First-principles data

According to LAK on r2SCAN geometries, an O atom (bonded to 1 Ga and 3 Zn; 3.95 Å from the defect) at an O vacancy holding one H (charge +1; as H on metal; the missing O was bonded to 2 Ga and 1 Zn; nearest metals Ga at 1.8 Å, Zn at 2.0 Å, Ga at 2.8 Å, Zn at 3.3 Å and Ga at 3.5 Å) in amorphous InGaZnO_x (In/Ga/Zn molar ratio 1/3/2) (remark: such values missed their lab check; a learned potential made the glass; includes a lasting rearrangement of the glass) has a ¹⁷O quadrupole coupling constant (C_Q) of -1.78 MHz.
At the HSE06 on r2SCAN geometries level, an O atom (bonded to 4 Zn; 3.07 Å from the defect) at an O vacancy holding two H (charge +2; as one H on metal and a hydroxyl; the missing O was bonded to 2 In and 2 Zn; nearest metals In at 2.1 Å, In at 2.2 Å, Zn at 2.6 Å, Zn at 3.1 Å and Zn at 3.2 Å) in amorphous InGaZnO_x (In/Ga/Zn molar ratio 2/1/3) (remark: such values missed their lab check; a learned potential made the glass) shows a ¹⁷O quadrupole coupling constant (C_Q) of 2.18 MHz.
At the HSE06 on r2SCAN geometries level, an O atom (bonded to 3 In and 1 Zn; 3.57 Å from the defect) at an O vacancy (charge 0; the missing O was bonded to 1 In and 3 Zn; nearest metals Zn at 1.9 Å, In at 2.2 Å, Zn at 2.3 Å, Zn at 2.3 Å and In at 3.3 Å) in amorphous In-Zn oxide (In:Zn = 2:1) (remark: such values missed their lab check; a learned potential made the glass; includes a lasting rearrangement of the glass; the sign means little, as η is near 1) shows a ¹⁷O quadrupole coupling constant (C_Q) of -1.43 MHz.
At the r2SCAN meta-GGA level, an O atom (bonded to 2 In and 2 Zn at 2.01 to 2.16 Å) in amorphous InGaZnO_x (In/Ga/Zn molar ratio 5/1/6) (sample 7, generated by quenching, no defect introduced) (remark: such values missed their lab check; a learned potential made the glass) shows a ¹⁷O quadrupole coupling constant (C_Q) of -2.06 MHz and an electric-field-gradient (EFG) asymmetry η of 0.51.
According to LAK on r2SCAN geometries, an O atom (bonded to 1 Ga and 3 Zn; 2.96 Å from the defect) at an O vacancy with one H 4.0 Å away (charge -1; as H on metal; the missing O was bonded to 2 Ga and 2 Zn; the metals nearest to the vacant site are Ga at 1.3 Å, Zn at 1.8 Å, Zn at 2.1 Å, Zn at 3.2 Å and Zn at 3.4 Å) in a-GaZnO (Ga:Zn = 1:1) (remark: such values missed their lab check; a learned potential made the glass; metals trap two of the electrons) has a ¹⁷O quadrupole coupling constant (C_Q) of 2.64 MHz.
According to r2SCAN meta-GGA, an O atom (bonded to 1 In, 1 Ga and 1 Zn; to 1 In, 2 Ga and 1 Zn without the defect; 3.81 Å from the defect) at interstitial H (charge -1; as a hydroxyl; nearest metals Ga at 2.5 Å, Ga at 2.6 Å, In at 2.8 Å, Ga at 2.8 Å and Ga at 3.6 Å) in amorphous InGaZnO_x (In/Ga/Zn molar ratio 1/4/1) (remark: such values missed their lab check; a learned potential made the glass; metals trap two of the electrons, and in HSE06 such forms are almost never as stable as charge +1; the sign means little, as η is near 1) has a ¹⁷O quadrupole coupling constant (C_Q) of -4.60 MHz and an electric-field-gradient (EFG) asymmetry η of 0.93.
According to LAK on r2SCAN geometries, an O atom (bonded to 3 In and 1 Ga; 3.05 Å from the defect) at an O vacancy (charge 0; the missing O was bonded to 2 In and 2 Ga; nearest metals Ga at 1.6 Å, In at 2.1 Å, Ga at 2.2 Å, In at 2.4 Å and Ga at 3.4 Å) in a-InGaO (In:Ga = 2:1) (remark: such values missed their lab check; a learned potential made the glass; the structure isn't a minimum in HSE06; the sign means little, as η is near 1) has a ¹⁷O quadrupole coupling constant (C_Q) of -2.72 MHz.
According to HSE06 on r2SCAN geometries, an O atom (bonded to 5 Zn at 1.96 to 2.26 Å) in a-GaZnO (Ga:Zn = 1:2) (sample 5, generated by quenching, no defect introduced) (remark: such values missed their lab check; a learned potential made the glass) has a ¹⁷O quadrupole coupling constant (C_Q) of -1.46 MHz.